Computed values

At the LAK on r2SCAN geometries level, an O atom (bonded to 1 In, 2 Ga and 1 Zn; 2.51 Å from the defect) at interstitial H (charge +1; as a hydroxyl; nearest metals Ga at 2.4 Å, Ga at 2.5 Å, Zn at 2.9 Å, In at 3.1 Å and Ga at 3.2 Å) in amorphous In-Ga-Zn oxide (In:Ga:Zn = 1:2:1) (remark: such values missed their lab check; a learned potential made the glass) shows a ¹⁷O quadrupole coupling C_Q (eQV_zz/h) of -2.07 MHz.

According to HSE06 on r2SCAN geometries, an O atom (bonded to 2 Ga and 1 Zn; 3.89 Å from the defect) at interstitial H (charge -1; as a hydroxyl; nearest metals Zn at 2.5 Å, Ga at 2.7 Å, In at 2.7 Å, Zn at 2.7 Å and In at 2.9 Å) in amorphous mixed oxide of indium, gallium and zinc in the atomic proportions 3:1:1 (remark: such values missed their lab check; a learned potential made the glass; it may ionize in a larger cell; metals trap two of the electrons, and in HSE06 such forms are almost never as stable as charge +1) has a ¹⁷O quadrupole coupling C_Q (eQV_zz/h) of 5.98 MHz.

At the LAK on r2SCAN geometries level, an O atom (bonded to 1 Ga and 3 Zn at 1.91 to 2.08 Å) in amorphous In-Ga-Zn oxide (In:Ga:Zn = 2:1:2) (defect-free, quenched sample 7) (remark: such values missed their lab check; a learned potential made the glass) shows a ¹⁷O quadrupole coupling C_Q (eQV_zz/h) of -2.44 MHz.

According to LAK on r2SCAN geometries, an O atom (neighbours In at 2.13 Å (which has 5 O), In at 2.16 Å (5 O), In at 2.28 Å (6 O), In at 2.38 Å (5 O); 2.61 Å from the defect) at interstitial H (charge -1; as H on metal; nearest metals In at 1.9 Å, In at 1.9 Å, In at 2.3 Å, In at 3.0 Å and Zn at 3.6 Å) in non-crystalline In-Zn oxide of metal composition In:Zn = 5:1 (remark: such values missed their lab check; a learned potential made the glass; usually not the lowest form at this charge) has a ¹⁷O quadrupole coupling C_Q (eQV_zz/h) of 2.94 MHz and an asymmetry η$_{Q}$ of the quadrupole coupling tensor of 0.06.

At the r2SCAN level, an O atom (bonded to 2 Ga and 1 Zn; 2.98 Å from the defect) at two interstitial H from a split H2 (charge 0; as one H on metal and a hydroxyl; the metals nearest to either H are In at 1.7 Å, Zn at 2.5 Å, Ga at 2.6 Å, In at 2.6 Å and Ga at 3.0 Å) in amorphous mixed oxide of indium, gallium and zinc in the atomic proportions 2:1:1 (remark: such values missed their lab check; a learned potential made the glass; the structure isn't a minimum in HSE06) shows a ¹⁷O quadrupole coupling C_Q (eQV_zz/h) of 4.28 MHz and an asymmetry η$_{Q}$ of the quadrupole coupling tensor of 0.14.

According to LAK on r2SCAN geometries, an O atom (bonded to 3 Ga; 2.89 Å from the defect) at interstitial H (charge -1; as a hydroxyl; nearest metals Ga at 2.4 Å, Ga at 2.6 Å, Zn at 2.6 Å, Ga at 2.7 Å and Zn at 2.9 Å) in amorphous Ga-Zn oxide (Ga:Zn = 5:1) (remark: such values missed their lab check; a learned potential made the glass; metals trap two of the electrons; includes a lasting rearrangement of the glass) has a ¹⁷O quadrupole coupling C_Q (eQV_zz/h) of 5.40 MHz.

According to r2SCAN with semicore states, an O atom (bonded to 1 In and 3 Ga at 1.95 to 2.34 Å) in non-crystalline In-Ga oxide of metal composition In:Ga = 2:1 (defect-free, quenched sample 3) (remark: such values missed their lab check; a learned potential made the glass; the sign means little, as η is near 1) has a ¹⁷O quadrupole coupling C_Q (eQV_zz/h) of -2.22 MHz.

At the LAK on r2SCAN geometries level, an O atom (bonded to 2 In and 2 Zn; 3.37 Å from the defect) at an O vacancy holding two H (charge 0; as two H on metals; the missing O was bonded to 4 In; nearest metals In at 2.2 Å, In at 2.3 Å, In at 2.4 Å, In at 2.8 Å and Zn at 3.0 Å) in amorphous mixed oxide of indium, gallium and zinc in the atomic proportions 2:1:3 (remark: such values missed their lab check; a learned potential made the glass; the sign means little, as η is near 1) shows a ¹⁷O quadrupole coupling C_Q (eQV_zz/h) of 1.54 MHz.